Simulation summary

| formula | space group | system | functional | remark | mean phonon-defect scattering rate τ⁻¹ at 2 THz from the force-constant perturbation VK alone [ns⁻¹] | mean phonon-defect scattering rate τ⁻¹ at 3 THz from the force-constant perturbation VK alone [ns⁻¹] | mean phonon-defect scattering rate τ⁻¹ at 4 THz from the force-constant perturbation VK alone [ns⁻¹] | mean phonon-defect scattering rate τ⁻¹ at 6 THz from the force-constant perturbation VK alone [ns⁻¹] | mean phonon-defect scattering rate τ⁻¹ at 8 THz from the force-constant perturbation VK alone [ns⁻¹] | mean phonon-defect scattering rate τ⁻¹ at 12 THz from the force-constant perturbation VK alone [ns⁻¹] |
|---|---|---|---|---|---|---|---|---|---|---|
| alpha-Al2O3 | R-3c | Cu on Al's site, neutral, 2 unpaired electrons, 1e20 defects/cm³ | r2SCAN + T-matrix and Boltzmann transport | this method missed its lab check; leaves out scattering by the defect's spin or reorientation | 0.046 | 0.25 | 0.82 | 5.3 | 16 | 32 |